Computed values

HSE06 predicts that the (100) facet of orthorhombic LiLaSn2 (Cmcm) (11.3 Å thick film) (remark: doubtful: it includes the strain energy of another functional's geometry) has a specific surface energy of 0.8 J m⁻².
r2SCAN predicts that the (0001) surface of Mn3Ni (P63/mmc) (7.8 Å film) has a specific surface energy of 3.0 J m⁻².
HISS gives the (010) facet of orthorhombic BaPtZn3 (Cmc21) (18.0 Å thick film) (remark: doubtful: it includes the strain energy of another functional's geometry) a specific surface energy of 0.5 J m⁻².
SevenNet-l3i5 (machine-learned potential) predicts that the (010) surface of Mg8Au3Bi2 (Cmmm) (14.6 Å film) has a specific surface energy of 0.3 J m⁻².
MACE-MPA-0 (machine-learned potential) predicts that the (11-20) facet of rhombohedral TaCoNiSi3 (R3m) (7.7 Å thick film) has a specific surface energy of 1.8 J m⁻².
r2SCAN gives the (001) surface of LiBeN (P21/c) (11.8 Å film) a specific surface energy of 2.7 J m⁻².
LDA gives the (110) facet of cubic BaSiF6 (Fm-3m) (12.1 Å thick film) (remark: doubtful: it includes the strain energy of another functional's geometry) a specific surface energy of 0.5 J m⁻².
r2SCAN gives the (110) facet of tetragonal Ag3Al5 (P4/mmm) (6.1 Å thick film) a specific surface energy of 1.0 J m⁻².
r2SCAN+SOC predicts that the (010) surface of ZrGe (Cmcm) (15.1 Å film) (remark: doubtful: it includes the strain energy of another functional's geometry) has a specific surface energy of 1.5 J m⁻².
HSEsol predicts that the (11-20) facet of rhombohedral Ti3AgTe6 (R-3) (9.8 Å thick film) (remark: doubtful: it includes the strain energy of another functional's geometry) has a specific surface energy of 0.5 J m⁻².
WC gives the (010) facet of monoclinic Au3Sn2Bi (P21/m) (6.3 Å thick film) (remark: doubtful: it includes the strain energy of another functional's geometry) a specific surface energy of 0.8 J m⁻².
PET-OMat-S (machine-learned potential) gives the (110) facet of tetragonal MnFe4Al3 (P4/mmm) (9.9 Å thick film) a specific surface energy of 2.1 J m⁻².
PET-MAD-S 1.6 (machine-learned potential) predicts that the (110) facet of tetragonal La3AuGa2 (P4/mmm) (7.9 Å thick film) has a specific surface energy of 0.8 J m⁻².
MEAM (force field) predicts that the (110) facet of monoclinic Ni3Cu7 (C2/m) (10.2 Å thick film) has a specific surface energy of 1.5 J m⁻².
LDA gives the (110) surface of MoFe2Al (Fm-3m) (8.2 Å film) (remark: not the ground state; doubtful: it includes the strain energy of another functional's geometry) a specific surface energy of 2.8 J m⁻².
HSE06 predicts that the (100) facet of tetragonal RuCo2Cu (I-4m2) (3.5 Å thick film) (remark: doubtful: it includes the strain energy of another functional's geometry) has a specific surface energy of 2.1 J m⁻².